Calculated properties

ZrWMoS$_6$ (No. 8), two-dimensional structure, 2 layers
functional: r²SCAN+rVV10
cleavage energy: 0.38 J/m²

gamma-H$_4$NBr, two-dimensional structure, 1 layer
functional: r²SCAN+D3(BJ)
cleavage energy: 0.36 J/m²